Crystal	Theory	Remark	Formation energy when neutral (from bcc W and bcc Mo) [eV]
W_Mo in free-standing monolayer 2H-MoS₂ under 2% biaxial compressive strain	hybrid DFT (HSE06)	not checked against measurements	0.18